First-principles data

C15 MgZn₂ in Fd3̄m
functional: optB88-vdW
DOS(EF): 0.253 states/eV per atom

Ca₂FeNbO₆ in Amm2
functional: PET-OMat-S (machine-learned potential)
average volume per atom: 12.8 Å³ per atom

EuCo2Si2 in I4/mmm, -3% biaxial strain in the (001) plane, other dimensions held
functional: LDA (VWN)
magnetic moment: 1.35 μB/atom

hexagonal lithium peroxide, +1% [112̄0] uniaxial strain, lateral dimensions fixed
functional: PET-MAD-S 1.6 (machine-learned potential)
strain energy per atom: 0.452 meV/atom
applied uniaxial stress (σ > 0 for tension): 1.832 GPa

Cu2ScGaO4 in P-3m1
functional: AM05
remark: doubtful
mh* (harmonic average over directions): 1.062 m_e

HfTeF₂ in P4/mmm, (001) biaxial strain, ε∥ = +2%, ε⊥ = 0
functional: B3LYP
calculated minimum direct band gap: 1.106 eV

SiO2 in P6222, +2% biaxial strain in the (0001) plane
functional: PET-OMAD-S (machine-learned potential)
strain energy per atom: 4.751 meV/atom
avg. in-plane stress (+ = tension): 2.734 GPa

Ba₄SbNbS₈ in C2/m, +2.4% [010] uniaxial strain, lateral dimensions fixed
functional: DFT (PBE)
remark: doubtful
strain energy per atom: 4.426 meV/atom

TiNiGeSi in Pm
functional: MACE-MPA-0 (machine-learned potential)
bulk modulus B: 115 GPa

FePtNi6 in Pmm2, -0.5% biaxial strain in the (001) plane
functional: DFT (PBE)
magnetic moment: 0.88 μB/atom

indium nitride in F4̄3m
functional: PW91
Vickers hardness (empirical model): 7.994 GPa
polycrystalline longitudinal sound velocity: 5.388 km s⁻¹
polycrystalline shear wave velocity: 2.810 km s⁻¹
ΘD (elastic): 371.8 K
measured: InN (P63mc): Vickers hardness 11.2 GPa, Debye temperature 660 K (298 K)

BaSrHfTiO₆ in F4̄3m
functional: r2SCAN meta-GGA
remark: doubtful
mh* (harmonic average over directions): 1.214 m_e

rutile tungsten dioxide
functional: DFT (PBEsol)
remark: doubtful
DOS within ~0.4 eV of EF: 0.242 states/eV per atom

Y₄PSe₃ in Pm3̄m, same cell size and shape as Y₄PTe₃
functional: DFT-LDA
remark: doubtful
DOS within ~0.2 eV of EF: 0.534 states/eV per atom

zinc silicon nitride in P6̄m2
functional: PBE+D3(BJ)
mass per unit volume: 4.374 g/cc
avg. NN distance rNN: 1.814 Å
a-axis length: 3.141 Å
lattice parameter c: 5.397 Å
mean bond length between the Zn site and its 3 nearest neighbours: 1.814 Å

Na2Te in Fm-3m
functional: GW (G0W0@PBE)
calculated electronic band gap: 3.40 eV